Crystal	System	Functional	Remark	Oxygen K-edge XAS onset (0.25 Mb cross-section threshold) [eV]	E_centroid (O K-edge XAS, 528–548 eV) [eV]	Location of the 1st of 2 maxima in the O K-edge absorption cross-section [eV]	O K-edge NEXAFS peak energy (2nd peak out of 2) [eV]
low-density amorphous InGaZnO4 (5.24 g/cm³)	O atom (neighbours Zn at 2.04 Å (which has 4 O), In at 2.08 Å (5 O), In at 2.14 Å (5 O), In at 2.16 Å (6 O)), quenched structure 4, no defects, broadening of 1 eV, energy axis shifted so the ZnO peak matches experiment	LAK with a full core hole on r2SCAN geometries	such values missed their lab check; a learned potential made the glass	531.68	538.53	533.6	539.4